Within DFT-r2SCAN, ordered ScTe0.5Se0.5 (R3m) is found to have an E_form of -1.6 eV atom⁻¹.
Pd2GeIrTe2 (Pnma) was studied in DFT-r2SCAN, where its volume equals 20 Å³ per atom.
Within DFT-r2SCAN, Ge3Nb3O14 (P-1) is found to have a volume of 11 Å³ per atom.
The (100) facet of AgLiKSbSe2S2 (C2) was studied in r2SCAN+rVV10, where its valence band maximum below the vacuum level equals 5.6 eV.
MgAg2SiSe4 (I-42m) was studied in r2SCAN+rVV10, where its modulus of rigidity (G) equals 14 GPa and its modulus of elasticity equals 38 GPa.
Within DFT-r2SCAN, Ir4YCsSi4 (P4/mmm) is found to have a calculated density of 8.98 g/cc, a decomposition energy (negative if stable) of 42 meV per atom, an energy of cohesion of 6.04 eV atom⁻¹ and a total DOS at the Fermi energy of 0.35 per eV per atom.
ordered Rb0.5Li0.5O (P21/c) was studied in DFT-r2SCAN, where its volume equals 15 Å³ per atom.
Within DFT-r2SCAN, the (10-13) facet of PtNi3Mg2 (P63/mmc) is found to have a surface formation energy of 1.8 J m⁻².
Pb3Pd5 (Pmma) was studied in DFT-r2SCAN, where its E_form equals -0.3 eV atom⁻¹.
Within DFT-HSE06, NbLi2KS4 (I-42m) is found to have a calculated band-gap energy of 3.1 eV.
Within DFT-r2SCAN, InBiBa2O6 (Fm-3m) is found to have a volume of 15 Å³ per atom.
rock-salt MgSe (Fm-3m) was studied in HSE06 with spin-orbit coupling, where its minimum direct gap minus fundamental gap from HSE06 with spin-orbit coupling equals 0.92 eV and its SOC-induced band gap narrowing (HSE06) equals 0.15 eV.
Ti24Ta2O53 (C2) was studied in r2SCAN+U, where its E_form equals -3.3 eV atom⁻¹.
Within DFT-r2SCAN, Ti10C9Sb2 (P-3m1) is found to have a calculated density of 5.37 g/cc, a decomposition energy (negative if stable) of 2 meV per atom, an energy of cohesion of 6.63 eV atom⁻¹ and a total DOS at the Fermi energy of 0.22 per eV per atom.
HfBa2O4 (I4/mmm) was studied in r2SCAN+U, where its modulus of rigidity (G) equals 62 GPa and its modulus of elasticity equals 159 GPa.
Within DFT-r2SCAN, the (112) facet of ZnPdCaSi2 (I-4m2) is found to have a surface formation energy of 1.1 J m⁻².
Within DFT-r2SCAN, MnCsN2 (Cmce) is found to have an E_form of -0.4 eV atom⁻¹.
TaNaTe2 (P63/mmc) was studied in r2SCAN+rVV10, where its calculated density equals 7.68 g/cc and its energy of cohesion equals 4.25 eV atom⁻¹.
L12 HfPt3 (Pm-3m) was studied in DFT-r2SCAN, where its calculated density equals 19.78 g/cc, its decomposition energy (negative if stable) equals -144 meV per atom, its energy of cohesion equals 7.01 eV atom⁻¹ and its total DOS at the Fermi energy equals 0.05 per eV per atom.
NbRbTe2 (P63/mmc) was studied in r2SCAN+rVV10, where its calculated density equals 6.18 g/cc and its energy of cohesion equals 3.93 eV atom⁻¹.
Within r2SCAN+rVV10, the (101) surface of SrRh2Bi2 (P4/nmm) is found to have a surface formation energy of 0.9 J m⁻².
Within r2SCAN+rVV10, Th6GdPb4LiCl36 (P-3) (remark: the magnetic order is undecided) is found to have a site magnetic moment (max.) of 6.95 Bohr magnetons, a magnetic polarization J of 0.06 T and an energetic preference for ferromagnetism over the lowest-lying alternative ordering of 0.0 meV per magnetic atom.
Within RPBE, the (001) surface of PdCu4ZnSb (P4/nmm) (slab: large) is found to have a sulfur adsorption energy calculated with the RPBE functional of 0.49 eV.
The (51-1) facet of Pd5Fe2 (C2/c) was studied in DFT-r2SCAN, where its workfunction equals 4.7 eV.